Within revTPSS, C5Si4Ti (I-4) (biaxially strained by +3.6% in the (001) plane) is found to have a V/N of 11.3 Å^3/atom.
ordered Cd0.25Mg0.75Se0.75Te0.25 (R3m) was studied in r2SCAN, where its conduction-band effective mass equals 0.20 m₀.
In2PbRb2Sn (P4mm) was studied in HSE06, where its enthalpy of formation equals -0.23 eV/atom.
ordered Sc0.25In0.25Al0.5N (R-3m) (biaxially strained by -3.6% in the (0001) plane) was studied in LDA, where its total energy per atom referenced to zero strain equals 49.35 meV/atom and its mean biaxial stress (tension positive) equals -23.46 GPa.